When the reaction O-Si(OEt)3* + O3 → O-Si(OEt)2(OCHMe-OOOH)* (oxidant's insertion; following O-H* + Si(OEt)4 → O-Si(OEt)3* + EtOH; the grafted Si is bonded to one O of the surface) on silanol-terminated SiO2(101) in the α-cristobalite structure, αOH = 4.9 OH/nm² (single silanols only) (surface cell area 1.63 nm²) is calculated with RPBE//r2SCAN+rVV10 (remark: not checked against measurements; one determinant describes ozone poorly), the activation barrier from the adsorbed state is 0.54 eV, the ΔETS with reactants at infinite separation as reference is 0.67 eV, the reverse activation barrier Ea(rev) is 2.28 eV and the maximum uphill energy along the reaction pathway, from any state to any later one is 0.67 eV.